Calculated properties

K3La3HfS8 in R-3m / r2SCAN+rVV10 / volume: 29.1 Å³/atom
SrYSb in I4/mmm, No. 139 / r2SCAN+rVV10 / ħω_p (intraband, unscreened): 2.52 eV / minimum principal-axis bare plasma energy ħω_p,min: 1.08 eV / energy of the lowest-lying plasmon: 12.57 eV / solar absorptivity of the opaque material: 66 % / light transmittance τv of a 10 nm layer: 50 % / width of the hyperbolic region: 0.26 eV
Nd2Co(SO4)2(TeO3)2 in P-1 / r2SCAN+U / Nd 5d orbital occupancy per atom: 1.1 / band center ε_5d − E_VBM of occupied Nd states: -4.01 eV / Co 3d orbital occupancy per atom: 7.2 / band center ε_3d − E_VBM of occupied Co states: -2.26 eV / Te 5s orbital occupancy per atom: 1.3 / band center ε_5s − E_VBM of occupied Te states: -8.35 eV
Ag6InBi in P-6m2, No. 187 / DFT-r2SCAN / reflectivity at 450 nm: 68 % / reflectivity at 550 nm: 66 % / reflectivity at 633 nm: 75 % / reflectivity at 650 nm: 76 %
Sr8Au2Sn in C2/m, No. 12, 119Sn Mössbauer resonance / DFT-r2SCAN / Sn isomer shift relative to CaSnO3 or SnO2: 1.94 mm/s / QS(Sn): -0.84 mm/s / principal EFG component Vzz at the Sn site: 9.26 ×10²¹ V/m² / Sn quadrupolar asymmetry parameter ηQ: 0.78
Rb3TlMn2Br9 in P-3m1 / r2SCAN+U+rVV10 / average Bader volume of Rb: 31.5 Å³ / average Bader volume of Tl: 23.1 Å³ / average Bader volume of Mn: 11.8 Å³ / average Bader volume of Br: 38.5 Å³
TiCo5 in Cmmm, No. 65 / DFT-r2SCAN / mean Bader effective charge QB of Ti: 1.38 e / mean Bader effective charge QB of Co: -0.28 e
CsUTaO6 in Imma, No. 74 / DFT-HSE06 / calculated minimum vertical gap between the valence and conduction bands: 3.60 eV / calculated fundamental gap including spin–orbit effects: 3.17 eV / calculated direct gap Eg,dir with spin-orbit coupling included: 3.21 eV
BaCdScF7 in Cmcm, No. 63 / r2SCAN shifted to the HSE06 gap / zero-frequency electronic refractive index: 1.57 / electronic contribution to the dielectric constant: 2.46 / RI at 589 nm: 1.58 / birefringence in the long-wavelength limit: 0.016 / birefringence (λ = 589 nm): 0.017 / Abbe's number: 81
LuIn3 in Pm-3m, No. 221 / DFT-r2SCAN / B0: 62 GPa
CoNiSb4 in P2/m, No. 10 / DFT-r2SCAN / elastic shear modulus: 51.7 GPa / elastic modulus (E): 133 GPa / Poisson's ratio: 0.28 / ρ: 8.09 g/cc / B: 101 GPa / universal anisotropic index: 3.1
NaMgInBr6 in P-31c, No. 163 / r2SCAN+rVV10 / In 5s orbital occupancy per atom: 0.9 / band center ε_5s − E_VBM of occupied In states: -5.59 eV / In 5p orbital occupancy per atom: 1.5 / Br 4p orbital occupancy per atom: 5.5 / band center ε_4p − E_VBM of occupied Br states: -1.34 eV
BaTb2Te4 in Pnma / r2SCAN+rVV10 / energy separation ΔE to the next valence band: 0.11 eV
Ba3Mg7Al2 in R-3m / DFT-r2SCAN / principal EFG component Vzz at the Al site: -2.12 ×10²¹ V/m² / Al quadrupolar asymmetry parameter ηQ: 0.00 / abs(CQ) for Al: 7.50 MHz / highest ν_NQR(Al): 2.25 MHz
MnCo5Al4 in P4/mmm, No. 123 / DFT-r2SCAN / elastic shear modulus: 124 GPa / elastic modulus (E): 304 GPa / Poisson's ratio: 0.22 / ρ: 6.65 g/cc / B: 182 GPa / universal anisotropic index: 0.49
MgMnPdAu in F-43m, No. 216 / DFT-r2SCAN / mean Bader effective charge QB of Mg: 1.61 e / mean Bader effective charge QB of Mn: 0.86 e / mean Bader effective charge QB of Pd: -1.04 e / mean Bader effective charge QB of Au: -1.44 e
Li4Ra3As4 in Immm, No. 71 / r2SCAN+rVV10 / enthalpy of formation: -1.02 eV per atom
Na2NiNpO6 in I4/mmm, No. 139 / DFT-HSE06 / max. abs. magnetic moment per Ni atom (within atomic spheres): 0.92 μ_B / max. abs. magnetic moment per Np atom (within atomic spheres): 0.12 μ_B
Li2LaGdF8 in I-4 / DFT-r2SCAN / energy above hull (E_hull): 25 meV atom⁻¹ / E_coh per atom: 5.52 eV per atom / ρ: 4.91 g/cc
Sc3Rh2Ga4 in C2/m, No. 12 / DFT-r2SCAN / average Bader volume of Sc: 11.1 Å³ / average Bader volume of Rh: 22.6 Å³ / average Bader volume of Ga: 18.6 Å³
Hf2TaN4 in Fd-3m, No. 227 / DFT-r2SCAN / L*: 44 / CIELAB a*: -1 / yellowness (b*): -16 / CIELAB chroma C*: 16
SrMn3(CO3)4 in R32, No. 155 / r2SCAN+U shifted to the HSE06 gap / refractive index perpendicular to the c axis at 589 nm: 1.79 / refractive index for 589 nm light polarised parallel to the c-axis: 1.59
Ba2CuUS5 in Cmc21 / r2SCAN+rVV10 / Ba 5p orbital occupancy per atom: 6.0 / band center ε_5p − E_VBM of occupied Ba states: -12.64 eV / Cu 3d orbital occupancy per atom: 9.7 / band center ε_3d − E_VBM of occupied Cu states: -2.01 eV / U 6d orbital occupancy per atom: 2.7 / U 5f orbital occupancy per atom: 2.8
SrRhPtGa2 in I-4m2, No. 119 / DFT-r2SCAN / mean Bader effective charge QB of Sr: 1.41 e / mean Bader effective charge QB of Rh: -0.63 e / mean Bader effective charge QB of Pt: -1.09 e / mean Bader effective charge QB of Ga: 0.16 e